Simulation summary

At the r²SCAN+rVV10 level, the 6-cation-layer unsupported (101) slab of polar Pmn2_1 HfO2 (indexed on a 3.4 × 5.1 × 3.8 Å cell, with 1 × (OH⁻ added on the positive face and H⁺ added on the negative face) per 26 Å² cell, faces named by its polarization as cut) (remark: not checked against measurements; the film left that phase as it relaxed, and what it became depends on the search) shows a cation interlayer distance d_1,2, counted from the positive polar face of 2.423 angstrom, a cation interlayer distance d_2,3, counted from the positive polar face of 2.508 angstrom, a cation interlayer distance d_3,4, counted from the positive polar face of 2.511 angstrom, a cation interlayer distance d_4,5, counted from the positive polar face of 2.535 angstrom and a cation interlayer distance d_5,6, counted from the positive polar face of 2.501 angstrom. At the r²SCAN+rVV10 level, a free-standing (110) slab of polar orthorhombic (Pca21) ZrO2 with 8 cation layers (c as the polar axis, lateral cell dimensions optimized, areas of the unrelaxed slab, no adsorbates) (remark: not checked against measurements) shows a vertical distance from cation layer 1 to cation layer 2, counted from the surface and averaged over the upper and lower faces of 1.312 angstrom, a vertical distance from cation layer 2 to cation layer 3, counted from the surface and averaged over the upper and lower faces of 2.218 angstrom, a vertical distance from cation layer 3 to cation layer 4, counted from the surface and averaged over the upper and lower faces of 1.504 angstrom and a vertical distance from cation layer 4 to cation layer 5, counted from the surface and averaged over the upper and lower faces of 2.122 angstrom. At the r²SCAN+rVV10 level, a free-standing (110) slab of tetragonal (P42/nmc) Hf0.5Zr0.5O2 with 6 cation layers (indexed on a 3.6 × 3.6 × 5.2 Å cell, Hf and Zr in alternate planes, at +3% biaxial strain, bare, held to its symmetry) (remark: not checked against measurements; keeps its phase only while its symmetry is held) shows a vertical distance from cation layer 1 to cation layer 2, counted from the surface and averaged over the upper and lower faces of 2.546 angstrom, a vertical distance from cation layer 2 to cation layer 3, counted from the surface and averaged over the upper and lower faces of 2.530 angstrom and a vertical distance from cation layer 3 to cation layer 4, counted from the surface and averaged over the upper and lower faces of 2.514 angstrom.